Computed values

| Crystal | Symmetry | Case | Theory | Remark | Result |
|---|---|---|---|---|---|
| zincblende TeZn | - | substitutional antimony impurity at the zinc site (SbZn), total magnetic moment 0 μB for q = +1 and 1 μB for q = 0 | HSE06 | other motions may carry the capture; one vibration describes it poorly; such barriers missed their lab check, and real ones can be far lower | Marcus barrier for hole capture in charge state 0 0.15 eV |
| Ir(Me-amd)(CO)2 adsorbed on Ir(111) precovered with 7.4 Si per nm² | - | 1.61 nm² cell, Me-amd: N,N'-dimethylacetamidinate | rev-vdW-DF2 | this method missed its lab check on clean surfaces; the surface itself rearranges; it binds differently on the clean surface | weakening of adsorption relative to the clean surface (positive if weaker) 0.37 eV |
| wurtzite GaN | P63mc | Li on Ga's site next to Mn on Ga's site, charge +1, spin 1/2, about Cs symmetry, nucleus: Ga with 4 N at 1.93 to 1.95 Å, 5.19 Å from the atom with the most spin | HSE06 | the ground state is unsure; may not be the lowest state of this charge; may be spin-contaminated | ⁶⁹Ga nuclear quadrupole coupling eQV_zz/h 12.4 MHz; EFG asymmetry (V$_{xx}$ − V$_{yy}$)/V$_{zz}$ 0.12; net spin within the atom's Voronoi cell 0.004 electrons; net s-electron spin within the atom's projector augmented-wave sphere 0.005 electrons; site-projected net spin of p character (PAW sphere) 0.010 electrons; d-projected spin magnetization within the atom's PAW sphere -0.009 electrons |
| GaF3(01-12) at its fivefold site | - | reaction Ga* + 3 F* + 2 NH3(g) → Ga vacancy + GaF(NH2)2(g) + 2 HF(g) at a top Ga atom (originally bonded to 5 F), 2.01 nm² cell | ωB97M-V//r2SCAN+rVV10 | r2SCAN+rVV10 missed its lab check on which materials etch | overall reaction energy per removed atom 5.20 eV |